Computed values

Task: estimate the DFT-PBEsol result for AgAu3In2Pd6 in Cm, monoclinic.
Answer: average volume per atom 16.0 A^3/atom